orthorhombic Fe5Co3 in Pmmm, No. 47 by DFT-r2SCAN => volume scaling exponent of the magnetic moment 0.42, B 198 GPa
tetragonal Cr3RhIr4 in I4/mmm, No. 139 by DFT-r2SCAN => volume scaling exponent of the magnetic moment 1.67, B 256 GPa
Nb3WCr8 in P3m1 by DFT-r2SCAN => volume scaling exponent of the magnetic moment 33.8, B 202 GPa
monoclinic V2RuPt in C2/m, No. 12 by DFT-r2SCAN => volume scaling exponent of the magnetic moment 15.9, B 238 GPa
Gd2Co7-type La2Ni7 by DFT-r2SCAN => volume scaling exponent of the magnetic moment 2.37, B 130 GPa
orthorhombic V15Mn in Cmmm, No. 65 by DFT-r2SCAN => volume scaling exponent of the magnetic moment 11.1, B 150 GPa
rhombohedral Ag6MgF12 in R-3, No. 148 by DFT-r2SCAN => volume scaling exponent of the magnetic moment 0.07, B 66.5 GPa
cubic Sr3SnN in Pm-3m, No. 221 by r²SCAN+rVV10 => volume scaling exponent of the magnetic moment 0.83, B 47.3 GPa
orthorhombic Y2Co5B4 in Fmmm, No. 69 by DFT-r2SCAN => volume scaling exponent of the magnetic moment 8.72, B 190 GPa
cubic Ta3Co3C in Fd-3m, No. 227 by DFT-r2SCAN => volume scaling exponent of the magnetic moment 2.44, B 209 GPa
monoclinic Ba6In2O in P2_1/c, No. 14 by DFT-r2SCAN => volume scaling exponent of the magnetic moment 0.16, B 17.4 GPa
orthorhombic YScCr2B8 in Pmc2_1, No. 26 by DFT-r2SCAN => volume scaling exponent of the magnetic moment 2.26, B 207 GPa
trigonal Ba3InZr2O9 in P-3m1, No. 164 by DFT-r2SCAN => volume scaling exponent of the magnetic moment 0.61, B 140 GPa
hexagonal Zr2Fe3Ga in P6_3/mmc, No. 194 by DFT-r2SCAN => volume scaling exponent of the magnetic moment 1.23, B 134 GPa
CrMnPd6 in P4/mmm by DFT-r2SCAN => volume scaling exponent of the magnetic moment 0.46, B 164 GPa
monoclinic MnNiSb4 in P2/m, No. 10 by DFT-r2SCAN => volume scaling exponent of the magnetic moment 1.41, B 63.9 GPa
cubic MoFe3 in Fm-3m, No. 225 by DFT-r2SCAN => volume scaling exponent of the magnetic moment 1.09, B 199 GPa
triclinic CaVP2O7 in P-1, No. 2 by r²SCAN+U => volume scaling exponent of the magnetic moment 0.05, B 76.3 GPa
rhombohedral Ti2NiRhSb2 in R3m, No. 160 by DFT-r2SCAN => volume scaling exponent of the magnetic moment 4.33, B 141 GPa
tetragonal Ti4MnBi2 in I4/mcm, No. 140 by DFT-r2SCAN => volume scaling exponent of the magnetic moment 1.50, B 80.6 GPa
rhombohedral NdFe12B6 in R-3m, No. 166 by DFT-r2SCAN (remark: 4f moments left out) => volume scaling exponent of the magnetic moment 1.14, B 167 GPa
orthorhombic MnCr2RuO8 in Cmmm, No. 65 by r²SCAN+U => volume scaling exponent of the magnetic moment 1.16, B 226 GPa
tetragonal Cu2NiInS4 in I-42m, No. 121 by DFT-r2SCAN => volume scaling exponent of the magnetic moment 0.92, B 82.1 GPa
tetragonal MoCrB2 in I-4m2, No. 119 by DFT-r2SCAN => volume scaling exponent of the magnetic moment 3.99, B 273 GPa
Ni2PdPt2 in C2/m by DFT-r2SCAN => volume scaling exponent of the magnetic moment 0.39, B 212 GPa
LaY3 in Cmcm by DFT-r2SCAN => volume scaling exponent of the magnetic moment 1.73, B 34.5 GPa
ZrCoGe in P4/nmm by DFT-r2SCAN => volume scaling exponent of the magnetic moment 3.20, B 122 GPa
VMn2Co in Fm-3m by DFT-r2SCAN => volume scaling exponent of the magnetic moment 0.99, B 140 GPa
quaternary Heusler MnCoRhSn by DFT-r2SCAN => volume scaling exponent of the magnetic moment 0.46, B 166 GPa
MgMnV5O12 in P1 by r²SCAN+U => volume scaling exponent of the magnetic moment 0.03, B 81.3 GPa
VCrB4 in Immm by DFT-r2SCAN => volume scaling exponent of the magnetic moment 3.13, B 224 GPa
cubic Nb4Fe2N in Fd-3m, No. 227 by DFT-r2SCAN => volume scaling exponent of the magnetic moment 1.29, B 209 GPa